DFT results

Crystal, Symmetry, Functional, Result
As4S10, "R3c, #161", r²SCAN, elastic shear modulus 2 GPa; Young modulus 5 GPa
MoO4Sr, "C2/m, #12", HSE, calculated energy gap 5.79 eV